r²SCAN gives Si: silicon with 1 F, 1 Sb and 1 Si added, structure 2a0006 an E<sub>rel</sub> (start = 0) of -0.25 eV.